DFT results

Li2AgIn (F-43m) by DFT (PBEsol) → softest optical mode frequency at q = 0 (negative if unstable) 126.9 cm⁻¹
WTaNbMo3 (Cmm2) by PET-OMat-S (machine-learned potential) → softest optical mode frequency at q = 0 (negative if unstable) 59.60 cm⁻¹
CaMgCl4 (C2/m), uniaxial [010] strain of +2%, laterally clamped by PET-OMAD-S+D3(BJ) (machine-learned potential) → softest optical mode frequency at q = 0 (negative if unstable) 73.48 cm⁻¹
Ba2SbVO6 (P4/mmm) by PET-OMat-S (machine-learned potential) → softest optical mode frequency at q = 0 (negative if unstable) 96.30 cm⁻¹
rock-salt tin monophosphide (Fm-3m), +1.5% [001] uniaxial strain by PBE+D3(BJ) → softest optical mode frequency at q = 0 (negative if unstable) 82.97 cm⁻¹
CsCl-type potassium iodide, biaxially strained by +0.8% in the (110) plane by DFT (PBEsol) → softest optical mode frequency at q = 0 (negative if unstable) 69.31 cm⁻¹, mean high-frequency relative permittivity 3.376, mean long-wavelength refractive index 1.837 [expt.: unstrained KI (Fm-3m): electronic permittivity 2.64 (squared refractive index extrapolated from visible to infinite wavelength), refractive index 1.62 (at 10600 nm)]
germania (P4_2/mnm), cell parameters taken from TiO2 by DFT (PBEsol) → softest optical mode frequency at q = 0 (negative if unstable) 178.3 cm⁻¹
hcp Al (P63/mmc), +1% biaxial strain in the (0001) plane, other dimensions held by r2SCAN meta-GGA → softest optical mode frequency at q = 0 (negative if unstable) 157.5 cm⁻¹